Calculated properties

Ge2SeI2 [#166] / hybrid DFT (HSE06) / theoretical energy band gap: 1.45 eV